DFT results

Calculations on Na3Al3Sb4 (I-43d) with r2SCAN yield an atomic volume of 25.5 A^3/atom.

With HSE06, we obtain for Ca2La2Re2O9 (P321) a theoretical lowest direct bandgap of 2.53 eV, a ρ of 6.96 g/cm3 and a decomposition energy ΔEd (compound minus competing phases) of 118 meV atom⁻¹.

With r²SCAN+rVV10, we obtain for Er2RhSi3 (C2221) a ρ of 7.74 g/cm3, a decomposition energy ΔEd (compound minus competing phases) of 53 meV atom⁻¹ and a DOS at the Fermi level of 0.45 per eV per atom.

Calculations on V3ON3 (I-4) (no spin) with r2SCAN yield an atomic volume of 9.5 A^3/atom.

Calculations on PdPtInPb (Cmcm) with PBEsol yield an E_form of -0.35 eV atom⁻¹.

Calculations on Ta5Nb2Te (P4/nmm) with r2SCAN yield an atomic volume of 19.6 A^3/atom.

With r2SCAN, we obtain for Ru14B9 (P63/mmc) a bulk modulus B of 319 GPa.

Calculations on Ti9CuC6Sb2 (C2/m) with PBEsol yield an atomic volume of 12.7 A^3/atom.

With HSE06, we obtain for LiSc2Ti2N5 (P-1) a theoretical lowest direct bandgap of 2.43 eV, a ρ of 4.28 g/cm3 and a decomposition energy ΔEd (compound minus competing phases) of 24 meV atom⁻¹.

Calculations on the (0001) surface of Zr6Ta5C10O2 (P-3m1) with r2SCAN yield a workfunction of 4.98 eV.

Calculations on Sr3Y(BO3)3 (R-3) with HSE06 yield a theoretical lowest direct bandgap of 6.27 eV, a ρ of 4.15 g/cm3 and a decomposition energy ΔEd (compound minus competing phases) of 9 meV atom⁻¹.

With PBEsol, we obtain for Cs2SiTe3 (C2/m) a weighted surface energy of the Wulff shape of 0.11 J/m^2, a degree of flatness of the equilibrium particle shape of 1.23, a Wulff shape elongation of 1.45, an ECS sphericity of 0.86 and a nanoparticle formation energy (size 5 nm) of -0.633 eV atom⁻¹.

Calculations on Li2HgSiO4 (I-42m) with r2SCAN yield an optical dielectric constant calculated with r2SCAN of 3.68.

Calculations on Y2AgAuO4 (P-6m2) with HSE06 yield a theoretical bandgap of 3.44 eV.

With r²SCAN+rVV10, we obtain for Ba3Ca2As3 (P63/mcm) a bulk modulus B of 37 GPa.

Calculations on ThSiC2 (P212121) with r2SCAN yield a ρ of 8.42 g/cm3, a decomposition energy ΔEd (compound minus competing phases) of 278 meV atom⁻¹ and a cohesive energy (E_coh) of 6.59 eV atom⁻¹.

With r²SCAN+U+rVV10, we obtain for the CuPd(HCO3)(NO3)3 (1 0 -1) surface (P21) (remark: perhaps lowered by a distortion) a surface formation energy of 0.34 J/m^2.

Calculations on A15 Mo3Al (Pm-3n) with PBEsol yield a magnetic moment of 0.00 μB/atom.

With r2SCAN, we obtain for Ti4C3 (Pm-3m) a shear modulus μ of 153 GPa and an E of 377 GPa.

With r2SCAN, we obtain for the (100) surface of Li3Ti3Ta5Ir8Si8 (Pmm2) a workfunction of 4.00 eV.

Calculations on LaSnAsO (P-3m1) with r²SCAN+rVV10 yield a shear modulus μ of 45 GPa and an E of 109 GPa.

With r2SCAN, we obtain for Pb5Ga6O14 (Cmc21) an atomic volume of 15.3 A^3/atom.

Calculations on Na2Sn3B3N3Se4 (P321) with r²SCAN+rVV10 yield an E_form of -0.92 eV atom⁻¹.

Calculations on ordered GeTe0.75Se0.25 (R3m) with r²SCAN+rVV10 yield an E_form of -0.07 eV atom⁻¹.